Computed values

r2SCAN, harmonic predicts that Ti₄MoC₅ in R3̄m, rhombohedral (element: Mo) has a r2SCAN rms vibrational amplitude of Mo per Cartesian direction at 298 K of 0.061 angstrom.